[rev-vdW-DF2 on r2SCAN+rVV10 geometries] one Ne atom on free-standing monolayer 1H-MoS2 with a vacancy of one Mo and all its six S neighbours, TS geometry for crossing the membrane: total magnetic moment = 0.40 Bohr magnetons, size of the largest atomic magnetic moment antiparallel to the main moment, integrated over its PAW sphere = 0.44 Bohr magnetons, maximum local moment magnitude, PAW-sphere integrated = 0.51 Bohr magnetons
[HSE06] In vacancy near the interface of HfO2 on In-terminated InAs(001), 6.7 Å into the InAs from interface 2, the lower cation-terminated (001) face of InAs against HfO2, at a site bonded to 4 As (remark: one site in one model; the defect moves or rebonds away from this site): total spin magnetisation in charge state 0 = 1 Bohr magnetons, shortest As-As distance across the vacancy in charge state 0 = 2.48 Å, Hirshfeld spin moment of the In atom carrying the most spin, charge state 0 = 0.20 Bohr magnetons
[HSE06] an O vacancy with added N near the interface of SiO2 on the polar faces of Al0.25Ga0.75N, 1.0 Å into the amorphous SiO2 from interface 1, the metal face, (0001), of Al0.25Ga0.75N against SiO2 (remark: one site in one model): total spin magnetisation in charge state +1 = 0.00 Bohr magnetons, nearest-neighbor distance of the N atom, to O, charge state +1 = 1.468 Å, IAO partial charge on N (charge state +1) = -0.58 e
[HSE06] P on Si's site with added H near the interface of nitrided SiO2 on 4H-SiC(11-20), site 2.2 Å into 4H-SiC from slab interface 1 (remark: one site in one model; its depth differs with its charge): total spin magnetisation in charge state 0 = 0.00 Bohr magnetons
[HSE06] interstitial-type H defect near the boundary of non-crystalline HfO2 on non-crystalline Al2O3, d = 1.1 Å from interface 1 into a-Al2O3, bonding: 1 O (q = +1), 1 Al + 1 Hf (q = -1) (remark: one site in one model): total spin magnetisation in charge state -1 = 0.00 Bohr magnetons, nearest-neighbor distance of the H atom, to Al, charge state -1 = 1.867 Å, IAO partial charge on H (charge state -1) = -0.28 e
[HSE06] a Ge vacancy near the interface of SiO2 on Si0.5Ge0.5(001) strained to Si, 9.0 Å into the Si0.5Ge0.5 from interface 2, at a site bonded to 2 Ge + 2 Si (remark: one site in one model): total spin magnetisation in charge state -4 = 0.00 Bohr magnetons, shortest Si-Ge distance across the vacancy in charge state -4 = 2.60 Å
[HSE06] S on As's site with added H near the interface of Al2O3 on As-terminated In0.5Ga0.5As(001), 4.0 Å into the In0.5Ga0.5As from its upper (001) interface with Al2O3, arsenic-terminated (interface 1) (remark: one site in one model): total spin magnetisation in charge state 0 = 0.00 Bohr magnetons
[HSE06] O vacancy with added H near the amorphous ZrO2/amorphous Al2O3 interface, 1.9 Å into the a-Al2O3 from interface 1 (remark: one site in one model; the passivant doesn't stay bonded at the defect): total spin magnetisation in charge state +2 = 1 Bohr magnetons, nearest-neighbor distance of the H atom, to O, charge state +2 = 0.977 Å, IAO partial charge on H (charge state +2) = 0.41 e, Hirshfeld spin moment of the Al atom carrying the most spin, charge state +2 = 0.35 Bohr magnetons
[HSE06] interstitial-type O defect near the boundary of non-crystalline SiO2 on non-crystalline InGaZnO4, 1.2 Å into the amorphous InGaZnO4 from interface 1, bonded to 1 In + 1 O at charge +2, bonded to 2 Ga + 1 In at charge -2 (remark: one site in one model): total spin magnetisation in charge state -2 = 0.00 Bohr magnetons, nearest-neighbor distance of the O atom, to Ga, charge state -2 = 1.781 Å, IAO partial charge on O (charge state -2) = -0.80 e
[HSE06] N vacancy with added H and F near the interface of Al2O3 on GaN(0001), 1.5 Å into the GaN from its (0001) gallium-face interface with Al2O3 (interface 1) (remark: one site in one model): total spin magnetisation in charge state 0 = 1 Bohr magnetons, Hirshfeld spin moment of the Ga atom carrying the most spin, charge state 0 = 0.34 Bohr magnetons
[HSE06] Sb on Si's site near the interface of SiO2 on Si(001) (model 3), d = 1.2 Å from interface 2 into a-SiO2, local coordination 4 × O (remark: one site in one model): total spin magnetisation in charge state +1 = 0.00 Bohr magnetons, nearest-neighbor distance of the Sb atom, to O, charge state +1 = 1.899 Å, IAO partial charge on Sb (charge state +1) = 1.61 e
[HSE06+D3(BJ)] an O vacancy near the interface of amorphous HfO2 on monolayer WSe2, 2.0 Å into the amorphous HfO2 from interface 1, at a site bonded to 3 Hf (remark: one site in one model; the defect moves or rebonds away from this site): total spin magnetisation in charge state +2 = 0.00 Bohr magnetons, shortest Hf-Hf distance across the vacancy in charge state +2 = 3.23 Å
[HSE06+D3(BJ)] S substituting for O near the interface of amorphous HfO2 on single-layer MoS2, d = 0.9 Å from interface 2 into a-HfO2, local coordination 3 × Hf (remark: one site in one model): total spin magnetisation in charge state +1 = 1 Bohr magnetons, d_min of the S atom (bond to S, q = +1) = 2.425 Å, IAO partial charge on S (charge state +1) = -0.44 e, Hirshfeld spin moment of the S atom carrying the most spin, charge state +1 = 0.41 Bohr magnetons
[HSE06] V_O–N complex near the m-HfO2(001)/a-SiO2 interface, z = 2.5 Å into m-HfO2, with z = 0 at interface 1 (remark: one site in one model): total spin magnetisation in charge state 0 = 1 Bohr magnetons, nearest-neighbor distance of the N atom, to Hf, charge state 0 = 2.107 Å, IAO partial charge on N (charge state 0) = -0.72 e, Hirshfeld spin moment of the N atom carrying the most spin, charge state 0 = 0.60 Bohr magnetons
[HSE06] interstitial B near the interface of SiO2 on Si3N4, 1.1 Å into the amorphous Si3N4 from interface 2, bonded to 1 N + 2 O at charge +3, bonded to 1 N + 1 O + 1 Si at charge -1 (remark: one site in one model): total spin magnetisation in charge state -1 = 0.00 Bohr magnetons, nearest-neighbor distance of the B atom, to O, charge state -1 = 1.329 Å, IAO partial charge on B (charge state -1) = 0.13 e
[HSE06] interstitial H near the Al2O3/In-terminated InP(001) interface, 1.5 Å into the InP from interface 2, the lower cation-terminated (001) face of InP against Al2O3, bonded to 1 P at charge +1, bonded to 2 In at charge -1 (remark: one site in one model): total spin magnetisation in charge state +1 = 0.00 Bohr magnetons, nearest-neighbor distance of the H atom, to P, charge state +1 = 1.417 Å, IAO partial charge on H (charge state +1) = 0.00 e
[HSE06] an N dangling bond (backed by two Al and one Ga) with added F near the interface of Si3N4 on the polar faces of Al0.25Ga0.75N, 1.0 Å into the Al0.25Ga0.75N from interface 2, the N face, (000-1), of Al0.25Ga0.75N against Si3N4 (remark: one site in one model): total spin magnetisation in charge state 0 = 0.00 Bohr magnetons, nearest-neighbor distance of the F atom, to N, charge state 0 = 1.453 Å, IAO partial charge on F (charge state 0) = -0.23 e
[HSE06] V_O + 2H defect close to the orthorhombic Hf0.5Zr0.5O2(100)/amorphous SiO2 interface, in o-Hf0.5Zr0.5O2, 5.9 Å away from interface 1 (remark: one site in one model): total spin magnetisation in charge state 0 = 0.00 Bohr magnetons
[HSE06] gallium substituting for hafnium near the interface of amorphous HfO2 on amorphous InGaZn4O7, d = 6.0 Å from interface 2 into a-HfO2, local coordination 6 × O (remark: one site in one model): total spin magnetisation in charge state -1 = 0.00 Bohr magnetons, nearest-neighbor distance of the Ga atom, to O, charge state -1 = 1.842 Å, IAO partial charge on Ga (charge state -1) = 1.05 e
[HSE06] gallium dangling bond bonded to three N with Ge substituted for the gallium atom, near the interface of SiO2 on the polar faces of GaN, 0.6 Å into the GaN from its (0001) gallium-face interface with SiO2 (interface 1) (remark: one site in one model): total spin magnetisation in charge state 0 = 0.00 Bohr magnetons, nearest-neighbor distance of the Ge atom, to N, charge state 0 = 2.026 Å, IAO partial charge on Ge (charge state 0) = 0.65 e
[HSE06] As dangling bond (backed by two Ga and one As) with S in place of the As near the interface of Al2O3 on As-terminated GaAs(001), in GaAs, 1.2 Å from the lower As-terminated GaAs(001)/Al2O3 interface (no. 2) (remark: one site in one model): total spin magnetisation in charge state 0 = 0.00 Bohr magnetons, nearest-neighbor distance of the S atom, to As, charge state 0 = 2.313 Å, IAO partial charge on S (charge state 0) = -0.18 e
[HSE06] O vacancy near the amorphous SiO2/β-Ga2O3(-201) interface, d = 3.0 Å from interface 1 into a-SiO2, local coordination 2 × Si (remark: one site in one model): total spin magnetisation in charge state +1 = 1 Bohr magnetons, shortest Si-Si distance across the vacancy in charge state +1 = 2.90 Å, Hirshfeld spin moment of the Si atom carrying the most spin, charge state +1 = 0.39 Bohr magnetons
[HSE06] interstitial-type C defect near the boundary of non-crystalline Al2O3 on non-crystalline InGa3Zn2O8, 0.8 Å into the amorphous InGa3Zn2O8 from interface 2, bonded to 1 Ga + 2 O at charge +2, bonded to 1 Ga + 1 In + 1 O at charge 0 (remark: one site in one model): total spin magnetisation in charge state +2 = 0.00 Bohr magnetons, nearest-neighbor distance of the C atom, to O, charge state +2 = 1.240 Å, IAO partial charge on C (charge state +2) = 0.34 e
[HSE06+D3(BJ)] an O dangling bond (backed by one Al) with Cl in place of the O near the interface of amorphous Al2O3 on monolayer MoS2, 0.3 Å into the amorphous Al2O3 from interface 2 (remark: one site in one model): total spin magnetisation in charge state 0 = 0.00 Bohr magnetons, nearest-neighbor distance of the Cl atom, to Al, charge state 0 = 2.110 Å, IAO partial charge on Cl (charge state 0) = -0.33 e
[HSE06] near-interfacial V_Si center in a HfSiO4-on-Si(001) stack, 4.6 Å inside the Si from Si/HfSiO4 interface 1 (top (001) face of Si), site with 4 bonds to Si (remark: one site in one model): total spin magnetisation in charge state +1 = 1 Bohr magnetons, shortest Si-Si distance across the vacancy in charge state +1 = 2.74 Å, Hirshfeld spin moment of the Si atom carrying the most spin, charge state +1 = 0.43 Bohr magnetons
[HSE06] an O vacancy near the interface of amorphous Al2O3 on β-Ga2O3(-201), 1.4 Å into the amorphous Al2O3 from interface 1, at a site bonded to 3 Al (remark: one site in one model): total spin magnetisation in charge state 0 = 0.00 Bohr magnetons, shortest Al-Al distance across the vacancy in charge state 0 = 2.96 Å
[rev-vdW-DF2 on r2SCAN+rVV10 geometries] one Se atom on free-standing graphene with a divacancy whose 4 rim atoms are replaced by N, TS geometry for crossing the membrane (remark: the top is no saddle, but the path's highest minimum; the spin state depends on the k-mesh): total magnetic moment = 0.67 Bohr magnetons
[HSE06] Ga vacancy holding 3 added H near the Al2SiO5-on-GaN(0001) interface, 3.5 Å into the GaN from its (0001) gallium-face interface with Al2SiO5 (interface 1) (remark: one site in one model; its depth differs with its charge): total spin magnetisation in charge state +6 = 0.00 Bohr magnetons
[r2SCAN+rVV10] one P atom on free-standing monolayer h-BN with a four-atom hole (one N and its three neighbours) whose 6 rim atoms are replaced by O, at the landing position: total magnetic moment = 3 Bohr magnetons
[RPBE-D3(0) on r2SCAN+rVV10 geometries] one O atom on free-standing graphene with a trivacancy, at the landing position (remark: bonds of the sheet break open; an electronic state is unsure; the spin state depends on the k-mesh): total magnetic moment = 2 Bohr magnetons
[HSE06] an O vacancy with added H near the interface of SiO2 on Si0.75Ge0.25(001) strained to Si, 0.4 Å into the amorphous SiO2 from interface 1 (remark: one site in one model): total spin magnetisation in charge state +1 = 0.00 Bohr magnetons, nearest-neighbor distance of the H atom, to Si, charge state +1 = 1.566 Å, IAO partial charge on H (charge state +1) = -0.24 e
[HSE06] interstitial H near the HfO2/GaN(0001) interface, depth 0.1 Å in GaN from interface 2 (N-polar (000-1) GaN/HfO2), q = +1: bonded to 1 N, q = -1: bonded to 2 Hf (remark: one site in one model): total spin magnetisation in charge state -1 = 0.00 Bohr magnetons, nearest-neighbor distance of the H atom, to Hf, charge state -1 = 1.897 Å, IAO partial charge on H (charge state -1) = -0.24 e